With PBEsol, we obtain for ZrO₂ in the tetragonal P42/nmc phase with 6.25% germanium and 6.25% titanium substitution on the cation sublattice (cell and ions relaxed to zero stress, single Zr₂₈Ge₂Ti₂O₆₄ SQS cell) (remark: not checked against measurements) a shortest edge length of the pseudo-cubic unit cell of 5.037 angstrom, an intermediate pseudocubic lattice constant of 5.049 angstrom and a max(a_pc, b_pc, c_pc) of 5.209 angstrom. With LDA, we obtain for titanium-doped Hf₀.₅Zr₀.₅O₂, antipolar orthorhombic phase (Pbca), dopant concentration 12.5% of cation sites (lattice-matched to the polar phase's (001) plane under -2% biaxial strain, own minimum-energy orientation, cation disorder from a single Hf₁₄Zr₁₄Ti₄O₆₄ SQS) (remark: not checked against measurements) a shortest edge length of the pseudo-cubic unit cell of 4.854 angstrom, an intermediate pseudocubic lattice constant of 5.068 angstrom and a max(a_pc, b_pc, c_pc) of 5.162 angstrom. Calculations on Ba-substituted Pbca ZrO₂ (antipolar orthorhombic), Ba/(all cations) = 6.25%, compensating O vacancy site fraction = 3.12% (lattice-matched to the polar phase's (001) plane under -2% biaxial strain, own minimum-energy orientation, cation disorder from a single Zr₃₀Ba₂O₆₂ SQS) with LDA (remark: not checked against measurements) yield a shortest edge length of the pseudo-cubic unit cell of 4.911 angstrom, an intermediate pseudocubic lattice constant of 5.149 angstrom and a max(a_pc, b_pc, c_pc) of 5.261 angstrom. Calculations on antipolar orthorhombic (Pbca) HfO2 with Ce on 6.25% of the cation sites (clamped to the polar phase's (001) plane at +1% biaxial strain, in its own lowest orientation, one quasi-random Hf30Ce2O64 cell) with LDA (remark: not checked against measurements) yield a shortest edge length of the pseudo-cubic unit cell of 4.943 angstrom, an intermediate pseudocubic lattice constant of 5.056 angstrom and a max(a_pc, b_pc, c_pc) of 5.252 angstrom. Calculations on centrosymmetric orthorhombic (Pbcn) HfO₂ with Al dopants on 12.5% and Mo dopants on 6.25% of the metal sites (cell and ions relaxed to zero stress, single Hf₂₆Al₄Mo₂O₆₄ SQS cell) with LDA (remark: not checked against measurements) yield a shortest edge length of the pseudo-cubic unit cell of 4.819 angstrom, an intermediate pseudocubic lattice constant of 5.070 angstrom and a max(a_pc, b_pc, c_pc) of 5.572 angstrom. With PBEsol, we obtain for K-substituted Pbca Hf₀.₅Zr₀.₅O₂ (antipolar orthorhombic), K/(all cations) = 6.25%, compensating O vacancy site fraction = 4.69% (cell and ions relaxed to zero stress, single Hf₁₅Zr₁₅K₂O₆₁ SQS cell) (remark: not checked against measurements) a shortest edge length of the pseudo-cubic unit cell of 4.998 angstrom, an intermediate pseudocubic lattice constant of 5.123 angstrom and a max(a_pc, b_pc, c_pc) of 5.251 angstrom. Calculations on Hf₀.₅Zr₀.₅O₂ in the monoclinic P21/c phase, Ta substituting on 12.5% of cation sites and N on 6.25% of anion sites (cell and ions relaxed to zero stress, single Hf₁₄Zr₁₄Ta₄O₆₀N₄ SQS cell) with r²SCAN (remark: not checked against measurements) yield a shortest edge length of the pseudo-cubic unit cell of 5.117 angstrom, an intermediate pseudocubic lattice constant of 5.175 angstrom and a max(a_pc, b_pc, c_pc) of 5.309 angstrom. With r²SCAN+rVV10, we obtain for centrosymmetric orthorhombic (Pbcn) Hf₀.₅Zr₀.₅O₂ with Mg dopants on 6.25% and Ta dopants on 12.5% of the metal sites (cell and ions relaxed to zero stress, single Hf₁₃Zr₁₃Ta₄Mg₂O₆₄ SQS cell) (remark: not checked against measurements) a shortest edge length of the pseudo-cubic unit cell of 4.909 angstrom, an intermediate pseudocubic lattice constant of 5.181 angstrom and a max(a_pc, b_pc, c_pc) of 5.677 angstrom. Calculations on La/P-codoped Hf₀.₅Zr₀.₅O₂ in the antipolar Pbca phase, 9.38 cation% La and 9.38 cation% P (cell and ions relaxed to zero stress, single Hf₁₃Zr₁₃La₃P₃O₆₄ SQS cell) with LDA (remark: not checked against measurements) yield a shortest edge length of the pseudo-cubic unit cell of 5.044 angstrom, an intermediate pseudocubic lattice constant of 5.068 angstrom and a max(a_pc, b_pc, c_pc) of 5.264 angstrom. Calculations on vacancy-compensated N-doped tetragonal HfO₂ (P42/nmc), with N on 3.12% of anion sites and vacancies on 1.56% of O sites (coherent with the polar phase's (001) plane at -2% biaxial strain, in its own energetically preferred orientation, Hf₃₂O₆₁N₂ simulation cell) with LDA (remark: not checked against measurements; the tetragonal cell is distorted, and is tetragonal only on average) yield a shortest edge length of the pseudo-cubic unit cell of 4.880 angstrom, an intermediate pseudocubic lattice constant of 5.075 angstrom and a max(a_pc, b_pc, c_pc) of 5.123 angstrom. Calculations on Al-substituted Pbca Hf₀.₅Zr₀.₅O₂ (antipolar orthorhombic), Al/(all cations) = 12.5%, compensating O vacancy site fraction = 3.12% (lattice-matched to the polar phase's (001) plane under -2% biaxial strain, own minimum-energy orientation, cation disorder from a single Hf₁₄Zr₁₄Al₄O₆₂ SQS) with r²SCAN+rVV10 (remark: not checked against measurements) yield a shortest edge length of the pseudo-cubic unit cell of 4.897 angstrom, an intermediate pseudocubic lattice constant of 5.124 angstrom and a max(a_pc, b_pc, c_pc) of 5.183 angstrom. With PBEsol, we obtain for Sr:Hf₀.₅Zr₀.₅O₂, monoclinic P21/c, with Sr on 3.12% of cation sites, compensating V_O on 1.56% and uncompensated V_O on 1.56% of O sites (cell and ions relaxed to zero stress, single Zr₁₆Hf₁₅SrO₆₂ SQS cell) (remark: not checked against measurements) a shortest edge length of the pseudo-cubic unit cell of 5.116 angstrom, an intermediate pseudocubic lattice constant of 5.206 angstrom and a max(a_pc, b_pc, c_pc) of 5.282 angstrom. Calculations on antipolar orthorhombic (Pbca) HfO2 with La on 6.25% of the cation sites and P on 6.25% of the cation sites (stress-free, one quasi-random Hf28La2P2O64 cell) with PBEsol (remark: not checked against measurements) yield a shortest edge length of the pseudo-cubic unit cell of 5.089 angstrom, an intermediate pseudocubic lattice constant of 5.103 angstrom and a max(a_pc, b_pc, c_pc) of 5.241 angstrom. With PBEsol, we obtain for centrosymmetric orthorhombic (Pbcn) HfO₂ with Si dopants on 6.25% and Sn dopants on 6.25% of the metal sites (cell and ions relaxed to zero stress, single Hf₂₈Si₂Sn₂O₆₄ SQS cell) (remark: not checked against measurements) a shortest edge length of the pseudo-cubic unit cell of 4.874 angstrom, an intermediate pseudocubic lattice constant of 5.140 angstrom and a max(a_pc, b_pc, c_pc) of 5.632 angstrom. With r²SCAN+rVV10, we obtain for Nd-substituted Pbca ZrO₂ (antipolar orthorhombic), Nd/(all cations) = 6.25%, compensating O vacancy site fraction = 1.56% (lattice-matched to the polar phase's (111) plane under 0% biaxial strain, own minimum-energy orientation, cation disorder from a single Zr₃₀Nd₂O₆₃ SQS) (remark: not checked against measurements) a shortest edge length of the pseudo-cubic unit cell of 5.062 angstrom, an intermediate pseudocubic lattice constant of 5.119 angstrom and a max(a_pc, b_pc, c_pc) of 5.284 angstrom. With PBEsol, we obtain for monoclinic (P21/c) ZrO2 with Zn on 6.25% of the cation sites and Mo on 6.25% of the cation sites (stress-free, one quasi-random Zr28Zn2Mo2O64 cell) (remark: not checked against measurements) a shortest edge length of the pseudo-cubic unit cell of 5.109 angstrom, an intermediate pseudocubic lattice constant of 5.190 angstrom and a max(a_pc, b_pc, c_pc) of 5.279 angstrom. With r²SCAN, we obtain for centrosymmetric orthorhombic (Pbcn) Hf₀.₅Zr₀.₅O₂ with Sc dopants on 12.5% and Mo dopants on 6.25% of the metal sites (cell and ions relaxed to zero stress, single Hf₁₃Zr₁₃Sc₄Mo₂O₆₄ SQS cell) (remark: not checked against measurements) a shortest edge length of the pseudo-cubic unit cell of 4.921 angstrom, an intermediate pseudocubic lattice constant of 5.212 angstrom and a max(a_pc, b_pc, c_pc) of 5.734 angstrom. Calculations on ZrO₂ in the tetragonal P42/nmc phase with 12.5% lanthanum and 6.25% molybdenum substitution on the cation sublattice (cell and ions relaxed to zero stress, single Zr₂₆La₄Mo₂O₆₄ SQS cell) with PBEsol (remark: not checked against measurements; the tetragonal cell is distorted, and is tetragonal only on average) yield a shortest edge length of the pseudo-cubic unit cell of 5.142 angstrom, an intermediate pseudocubic lattice constant of 5.157 angstrom and a max(a_pc, b_pc, c_pc) of 5.274 angstrom. Calculations on Ho-doped tetragonal (P42/nmc) Hf₀.₅Zr₀.₅O₂ with Ho on 18.8% of cation sites and compensating vacancies on 4.69% of O sites (cell and ions relaxed to zero stress, single Hf₁₃Zr₁₃Ho₆O₆₁ SQS cell) with LDA (remark: not checked against measurements; the tetragonal cell is distorted, and is tetragonal only on average; nearer to cubic than to tetragonal) yield a shortest edge length of the pseudo-cubic unit cell of 5.072 angstrom, an intermediate pseudocubic lattice constant of 5.080 angstrom and a max(a_pc, b_pc, c_pc) of 5.080 angstrom. With r²SCAN, we obtain for tetragonal P42/nmc ZrO₂ co-doped with La on 6.25% of cation sites and Cl on 3.12% of anion sites (cell and ions relaxed to zero stress, single Zr₃₀La₂O₆₂Cl₂ SQS cell) (remark: not checked against measurements; the tetragonal cell is distorted, and is tetragonal only on average) a shortest edge length of the pseudo-cubic unit cell of 5.170 angstrom, an intermediate pseudocubic lattice constant of 5.217 angstrom and a max(a_pc, b_pc, c_pc) of 5.291 angstrom. Calculations on tetragonal P42/nmc HfO₂ co-doped with Y on 3.12% of cation sites and H on 1.56% of anion sites (cell and ions relaxed to zero stress, single Hf₃₁YO₆₃H SQS cell) with PBEsol (remark: not checked against measurements) yield a shortest edge length of the pseudo-cubic unit cell of 5.052 angstrom, an intermediate pseudocubic lattice constant of 5.052 angstrom and a max(a_pc, b_pc, c_pc) of 5.169 angstrom. With r²SCAN, we obtain for tetragonal (P42/nmc) Hf0.5Zr0.5O2 with Ba on 6.25% of the cation sites and compensating vacancies on 3.12% of the O sites (clamped to the polar phase's (001) plane at 0% biaxial strain, in its own lowest orientation, one quasi-random Hf15Zr15Ba2O62 cell) (remark: not checked against measurements; the tetragonal cell is distorted, and is tetragonal only on average) a shortest edge length of the pseudo-cubic unit cell of 5.051 angstrom, an intermediate pseudocubic lattice constant of 5.135 angstrom and a max(a_pc, b_pc, c_pc) of 5.313 angstrom. With LDA, we obtain for polar orthorhombic (Pca21) ZrO2 with Er on 6.25% of the cation sites and compensating vacancies on 1.56% of the O sites (clamped to the polar phase's (111) plane at 0% biaxial strain, in its own lowest orientation, one quasi-random Zr30Er2O63 cell) (remark: not checked against measurements) a shortest edge length of the pseudo-cubic unit cell of 5.031 angstrom, an intermediate pseudocubic lattice constant of 5.064 angstrom and a max(a_pc, b_pc, c_pc) of 5.215 angstrom. Calculations on La/Nb-codoped ZrO₂ in the antipolar Pbca phase, 6.25 cation% La and 6.25 cation% Nb (lattice-matched to the polar phase's (001) plane under 0% biaxial strain, own minimum-energy orientation, cation disorder from a single Zr₂₈La₂Nb₂O₆₄ SQS) with r²SCAN (remark: not checked against measurements) yield a shortest edge length of the pseudo-cubic unit cell of 5.078 angstrom, an intermediate pseudocubic lattice constant of 5.108 angstrom and a max(a_pc, b_pc, c_pc) of 5.312 angstrom. Calculations on calcium-doped HfO₂ in the polar Pca2_1 phase, Ca on 6.25% of cation sites with compensating V_O on 3.12% of O sites (lattice-matched to the polar phase's (111) plane under 0% biaxial strain, own minimum-energy orientation, cation disorder from a single Hf₃₀Ca₂O₆₂ SQS) with r²SCAN (remark: not checked against measurements) yield a shortest edge length of the pseudo-cubic unit cell of 5.036 angstrom, an intermediate pseudocubic lattice constant of 5.104 angstrom and a max(a_pc, b_pc, c_pc) of 5.253 angstrom. Calculations on Ho-substituted Pbca ZrO₂ (antipolar orthorhombic), Ho/(all cations) = 6.25%, compensating O vacancy site fraction = 1.56% (cell and ions relaxed to zero stress, single Zr₃₀Ho₂O₆₃ SQS cell) with LDA (remark: not checked against measurements) yield a shortest edge length of the pseudo-cubic unit cell of 5.002 angstrom, an intermediate pseudocubic lattice constant of 5.058 angstrom and a max(a_pc, b_pc, c_pc) of 5.220 angstrom. With r²SCAN+rVV10, we obtain for lanthanum-doped HfO₂ in the polar Pca2_1 phase, La on 6.25% of cation sites with compensating V_O on 1.56% of O sites (lattice-matched to the polar phase's (001) plane under +3% biaxial strain, own minimum-energy orientation, cation disorder from a single Hf₃₀La₂O₆₃ SQS) (remark: not checked against measurements) a shortest edge length of the pseudo-cubic unit cell of 4.964 angstrom, an intermediate pseudocubic lattice constant of 5.195 angstrom and a max(a_pc, b_pc, c_pc) of 5.421 angstrom. Calculations on Zn/W-codoped Hf₀.₅Zr₀.₅O₂ in the antipolar Pbca phase, 6.25 cation% Zn and 6.25 cation% W (cell and ions relaxed to zero stress, single Hf₁₄Zr₁₄Zn₂W₂O₆₄ SQS cell) with r²SCAN (remark: not checked against measurements) yield a shortest edge length of the pseudo-cubic unit cell of 5.007 angstrom, an intermediate pseudocubic lattice constant of 5.070 angstrom and a max(a_pc, b_pc, c_pc) of 5.228 angstrom. Calculations on beryllium-doped Hf₀.₅Zr₀.₅O₂ in the polar Pca2_1 phase, Be on 3.12% of cation sites with compensating V_O on 1.56% of O sites (lattice-matched to the polar phase's (001) plane under 0% biaxial strain, own minimum-energy orientation, cation disorder from a single Zr₁₆Hf₁₅BeO₆₃ SQS) with LDA (remark: not checked against measurements) yield a shortest edge length of the pseudo-cubic unit cell of 4.995 angstrom, an intermediate pseudocubic lattice constant of 5.031 angstrom and a max(a_pc, b_pc, c_pc) of 5.191 angstrom. Calculations on Ba-substituted Pbca HfO₂ (antipolar orthorhombic), Ba/(all cations) = 6.25%, compensating O vacancy site fraction = 3.12% (lattice-matched to the polar phase's (001) plane under 0% biaxial strain, own minimum-energy orientation, cation disorder from a single Hf₃₀Ba₂O₆₂ SQS) with r²SCAN+rVV10 (remark: not checked against measurements) yield a shortest edge length of the pseudo-cubic unit cell of 5.013 angstrom, an intermediate pseudocubic lattice constant of 5.101 angstrom and a max(a_pc, b_pc, c_pc) of 5.278 angstrom. With LDA, we obtain for yttrium-doped antipolar orthorhombic Pbca HfO₂ with 6.25% of cation sites taken by Y, 1.56% of O sites vacant for charge compensation and dopants filling consecutive adjacent cation planes normal to the polar-phase c axis (supercell of Hf₃₀Y₂O₆₃, σ_ij = 0 for all components) a shortest edge length of the pseudo-cubic unit cell of 4.967 angstrom, an intermediate pseudocubic lattice constant of 5.028 angstrom and a max(a_pc, b_pc, c_pc) of 5.185 angstrom. With LDA, we obtain for Si/Ti-codoped HfO₂ in the antipolar Pbca phase, 6.25 cation% Si and 6.25 cation% Ti (cell and ions relaxed to zero stress, single Hf₂₈Si₂Ti₂O₆₄ SQS cell) (remark: not checked against measurements) a shortest edge length of the pseudo-cubic unit cell of 4.906 angstrom, an intermediate pseudocubic lattice constant of 4.985 angstrom and a max(a_pc, b_pc, c_pc) of 5.126 angstrom.